crystal & system & theory & remark & O 1s binding energy (referenced to the vacuum level of the adsorbate-free surface, calibrated to one measured line) [eV] & binding energy offset of the oxygen 1s photoemission peak from the substrate's own peak [eV] \\
\hline
hydroxylated monoclinic HfO2(-111), with 2.3 terminal OH and 2.3 bridging OH per nm² & surface O atom (bonded to H and Hf, and to In of the adsorbate; 0.1 Å above the adsorbate-free surface's top heavy atom) beside the adsorbed product of the step O-H* + InMe3 → O-InMe2* + CH4, coverage 0.76 per nm² & HSE06 ΔSCF on r2SCAN+rVV10 geometries & its lab check passed, but had no case like this; the product may have lower forms & 536.58 & 1.39 \\
hydroxylated monoclinic ZrO$_2$($\bar{1}$11) surface (4.5 bridging OH/nm²) & surface O atom (bonded to H and 3 Zr; donating an H bond to Cl; 0.7 Å below the adsorbate-free surface's top heavy atom) beside intact adsorbed TaCl5, at a coverage of 0.75/nm² & HSE06 ΔSCF on r2SCAN+rVV10 geometries & its lab check passed, but had no case like this; a bond of the surface opens & 536.67 & 2.04 \\
α-cristobalite SiO$_2$ (101) with silanol number α$_{OH}$ = 4.9 nm⁻² (single silanols) & O atom (in C3H9O4Si; bonded to C and Si; accepting an H bond from O) of the adsorbed product of the step O-SiHMe(OEt)* + O3 → O-SiMe(OEt)(OOOH)* (earlier: SiHMe(OEt)2 binds at O-H and loses OEt as EtOH), at a coverage of 0.61/nm² & HSE06 ΔSCF on r2SCAN+rVV10 geometries & its lab check passed, but had no case like this; the product may have lower forms & 538.24 & 0.29 \\
hydroxylated alpha-phase Al$_2$O$_3$ (0001) with 15.3 × 10¹⁴ bridging OH groups per cm² & surface O atom (bonded to H and 2 Al, and to Al of the adsorbate; 0.1 Å above the adsorbate-free surface's top heavy atom) beside the adsorbed product of the step (O)2AlCl* + H2O → (O)2Al(OH)* + HCl (earlier: AlCl3 monomer binds at O-H and loses Cl as HCl, then the grafted group loses Cl as HCl to another O-H), at a coverage of 0.73/nm² & HSE06 ΔSCF on r2SCAN+rVV10 geometries & its lab check passed, but had no case like this; the product may have lower forms & 536.99 & 2.83 \\